Crystal, Space group, Case, experiment, Functional, Remark, Result
Mo2ZrO8, P-3m1, -, -, HSE06+BSE, -, lowest direct exciton binding energy 1.268 eV; lowest bright exciton energy 3.678 eV; 589 nm refractive index with excitonic contributions included 2.097
Li2MgF4, Cmmm, -, -, HSE06+BSE, -, lowest direct exciton binding energy 2.087 eV; lowest bright exciton energy 8.046 eV; 589 nm refractive index with excitonic contributions included 1.427
Ca2ScNbO6, Fm-3m, -, -, G0W0+BSE, -, lowest direct exciton binding energy 0.636 eV; 589 nm refractive index with excitonic contributions included 2.156
GeH3Cl, Cmc21, 1 GPa, -, HSE06+BSE, -, lowest direct exciton binding energy 1.131 eV; lowest bright exciton energy 5.050 eV; 589 nm refractive index with excitonic contributions included 1.879
CH4N2Se, Pmc21, cell parameters taken from CH4N2S, -, HSE06+BSE, "doubtful: a control may not isolate what it is meant to, or may not be quite as described", lowest direct exciton binding energy 1.038 eV; lowest bright exciton energy 3.239 eV
LaFCl2, R3m, 2 GPa, -, HSE06+BSE, doubtful, lowest direct exciton binding energy 1.168 eV; lowest bright exciton energy 4.727 eV; 589 nm refractive index with excitonic contributions included 1.913
Cs2SiH6, Fm-3m, "+2% uniaxial strain along [001], other dimensions held", -, HSE06+BSE, -, lowest direct exciton binding energy 0.785 eV; 589 nm refractive index with excitonic contributions included 1.941
NaSeO4, P-1, on the lattice of NaSO4, -, HSE06+BSE, -, lowest direct exciton binding energy 2.908 eV; lowest bright exciton energy 4.535 eV; absorption edge at α = 10 μm⁻¹ 4.743 eV; reflectance at 589 nm 7.272 %; real part of the complex refractive index at 589 nm 1.738
CS2, P42/mnm, 2 GPa, -, HSE06+BSE, -, lowest direct exciton binding energy 1.588 eV; lowest bright exciton energy 2.066 eV
LiSc2BiO6, R3, -, -, HSE06+BSE, -, lowest direct exciton binding energy 0.897 eV; lowest bright exciton energy 3.133 eV; 589 nm refractive index with excitonic contributions included 2.252
VIn3O7, R3m, under biaxial strain of -1% in the (0001) plane, -, HSE06+BSE, -, lowest direct exciton binding energy 1.398 eV; lowest bright exciton energy 3.463 eV; 589 nm refractive index with excitonic contributions included 2.045
RaAs2O6, P-31m, -, -, HSE06+BSE, -, lowest direct exciton binding energy 0.820 eV; 589 nm refractive index with excitonic contributions included 1.874
CuLaF6, R-3m, -, -, HSE06+BSE, doubtful, lowest direct exciton binding energy 2.843 eV; lowest bright exciton energy 2.483 eV
Au2CO3, P21/m, -, -, G0W0+BSE, -, lowest direct exciton binding energy 0.340 eV
C8H6F4, P-1, -, -, HSE06+BSE, -, lowest direct exciton binding energy 2.166 eV; lowest bright exciton energy 2.821 eV; 589 nm refractive index with excitonic contributions included 1.783
MgCN2, R-3m, under biaxial strain of -1.5% in the (11-20) plane, -, HSE06+BSE, -, lowest direct exciton binding energy 1.233 eV; 589 nm refractive index with excitonic contributions included 1.942
RbBrF2, R-3m, -, -, HSE06+BSE, -, lowest direct exciton binding energy 3.778 eV
C10H10O4Te2, P-1, at 1.5 GPa, -, G0W0+BSE, -, lowest direct exciton binding energy 0.901 eV; lowest bright exciton energy 3.789 eV; 589 nm refractive index with excitonic contributions included 1.990
TlIF6, R-3m, -, -, HSE06+BSE, -, lowest direct exciton binding energy 1.654 eV; lowest bright exciton energy 3.184 eV; absorption edge at α = 10 μm⁻¹ 3.064 eV; reflectance at 589 nm 9.324 %; real part of the complex refractive index at 589 nm 1.879
Kr, Im-3m, -, "Kr (fcc, Fm-3m): exciton binding energy = 1.53 eV (Wannier series Rydberg, fitted for n >= 2); Kr (solid, Fm-3m): refractive index = 1.367 (at 589 nm, 67 K)", G0W0+BSE, -, lowest direct exciton binding energy 2.137 eV; lowest bright exciton energy 9.368 eV; 589 nm refractive index with excitonic contributions included 1.366
ordered Hf0.5Zr0.5O2, Cmmm, -, -, HSE06+BSE, -, lowest direct exciton binding energy 0.560 eV; 589 nm refractive index with excitonic contributions included 2.132
Xe, Fm-3m, -, "Xe (solid, Fm-3m): exciton binding energy = 1 eV (Γ(3/2) exciton series, VUV absorption exciton series), refractive index = 1.485 (at 589 nm, 80 K)", HSE06+BSE, doubtful: the result may owe much to the strain of another method's geometry, lowest direct exciton binding energy 1.524 eV; lowest bright exciton energy 5.859 eV; 589 nm refractive index with excitonic contributions included 1.597
Cs2AgSbF6, Fm-3m, on the lattice of Cs2KSbF6, -, HSE06+BSE, -, lowest direct exciton binding energy 1.860 eV; lowest bright exciton energy 3.254 eV; absorption edge at α = 10 μm⁻¹ 3.068 eV
SO2, Aea2, at 1.5 GPa, -, HSE06+BSE, -, lowest direct exciton binding energy 3.527 eV; lowest bright exciton energy 3.733 eV